1. face-centered cubic Ni, +0.8% uniaxial strain along [001]: RPBE net magnetic moment μ 0.6 μB/atom; vs measured: unstrained Ni (fcc, Fm-3m): saturation moment per atom 0.61 μB (298 K)
2. NbMoN2 (P-6m2): DFT-PBE density of states N(E) averaged over approximately E$_F$ ± 0.2 eV 0.460 states/eV per atom, Fermi-surface average of v$_F$ 4.756 10⁵ m/s
3. ordered W$_{0.5}$Mo$_{0.5}$O$_3$, two-dimensional (2D) nanosheet: DFT-PBEsol (remark: doubtful: the gap is so narrow that the bands may be crossed or inverted) calculated minimum direct energy gap 0.879 eV
4. IrCoSi2 (P4/mmm): DFT-PBEsol (remark: without LO-TO splitting) highest-frequency Γ mode without LO–TO splitting 454 cm^-1